Computed values

r2SCAN run on brownmillerite Sr₂In₂O₅ (space group Ima2, no. 46), (010) face finished: surface energy = 1.13 J/m²
r2SCAN+rVV10 run on YTiSbO6 (space group P312), (11-22) surface finished: surface energy = 1.34 J/m²
r2SCAN run on gadolinium cobalt nickel boride GdCo₂Ni₂B (space group Cmmm, no. 65), (100) face finished: surface energy = 2.15 J/m²
r2SCAN run on A15 Zr3Au (space group Pm-3n), (310) surface finished: surface energy = 1.94 J/m²
r2SCAN+rVV10 run on CdMoTeO₆ (space group P-42₁m, no. 113), (001) face finished: surface energy = 0.28 J/m²
r2SCAN run on titanium vanadium oxide TiVO₃ (space group R-3, no. 148), (01-12) face finished: surface energy = 1.39 J/m²
r2SCAN run on rutile GeO2 (space group P42/mnm), (210) surface finished: surface energy = 1.42 J/m²
r2SCAN run on lithium calcium osmium oxide LiCa₃OsO₆ (space group R-3c, no. 167), (01-12) face finished: surface energy = 1.18 J/m²
r2SCAN+rVV10 run on Ca3Au2Bi2 (space group Cmmm), (061) surface finished: surface energy = 0.75 J/m²
r2SCAN+rVV10 run on barium palladium antimonide BaPd₂Sb₂ (space group I4/mmm, no. 139), (112) face finished: surface energy = 0.81 J/m²
r2SCAN run on calcium palladium antimonide CaPdSb (space group Pnma, no. 62), (210) face finished: surface energy = 0.80 J/m²
r2SCAN run on bismuth ruthenium oxide BiRu₂O₆ (space group P-31m, no. 162), (0001) face (remark: may be polar) finished: surface energy = 0.89 J/m²
r2SCAN+rVV10 run on simple cubic Sb, (100) face finished: surface energy = 0.50 J/m²
r2SCAN run on rubidium vanadium oxide Rb₃V₅O₁₄ (space group P31m, no. 157), (10-10) face finished: surface energy = 0.52 J/m²
r2SCAN run on intermetallic Ta₈Rh (space group R-3, no. 148), (10-10) face finished: surface energy = 2.61 J/m²
r2SCAN run on chromium boride Cr₅B₃ (space group I4/mcm, no. 140), (110) face, no spin finished: surface energy = 3.88 J/m²
r2SCAN run on bismuth scandium selenide BiSc₆Se₃ (space group P2₁/m, no. 11), (001) face finished: surface energy = 0.87 J/m²
r2SCAN run on zirconium tantalum arsenide ZrTaAs (space group I4/mmm, no. 139), (001) face finished: surface energy = 1.45 J/m²
r2SCAN run on Zr4CuGe (space group I422), (321) surface finished: surface energy = 1.92 J/m²
r2SCAN run on Sr₃(BO₃)₂ (space group Pnnm, no. 58), (013) face finished: surface energy = 0.64 J/m²
r2SCAN run on lithium palladium antimonide LiPd₂Sb₂ (space group C2/m, no. 12), (111) face finished: surface energy = 0.41 J/m²
LDA run on yttrium carbide Y₂C (space group R-3m, no. 166), (10-17) face finished: surface energy = 1.11 J/m²
PBEsol run on calcium boride CaB₆ (space group Pm-3m, no. 221), (111) face finished: surface energy = 2.13 J/m²
r2SCAN run on silver tin telluride Ag₃SnTe₃ (space group P2₁/c, no. 14), (110) face (remark: perhaps lowered by a distortion) finished: surface energy = 0.07 J/m²
r2SCAN run on calcite-type TiBO₃ (space group R-3c, no. 167), (01-12) face finished: surface energy = 1.08 J/m²
r2SCAN run on intermetallic Gd₂Tl₃Sn₃ (space group Pmmm, no. 47), (100) face finished: surface energy = 0.64 J/m²
r2SCAN+rVV10 run on silver tin antimonide AgSn₂Sb₃ (space group Cc, no. 9), (11-1) face finished: surface energy = 0.54 J/m²
r2SCAN run on calcium beryllium phosphide CaBe₂P₂ (space group P-3m1, no. 164), (0001) face finished: surface energy = 0.68 J/m²
r2SCAN run on tantalum boride Ta₂B (space group I4/mcm, no. 140), (211) face finished: surface energy = 3.25 J/m²
r2SCAN run on intermetallic YMgCo₂Ni₂ (space group Imm2, no. 44), (121) face finished: surface energy = 1.74 J/m²
r2SCAN+rVV10 run on yttrium indium carbide Y₃InC (space group Pm-3m, no. 221), (310) face finished: surface energy = 1.68 J/m²
r2SCAN+rVV10 run on Ag2PbSe3 (space group Cc), (011) surface (remark: perhaps lowered by a distortion) finished: surface energy = 0.37 J/m²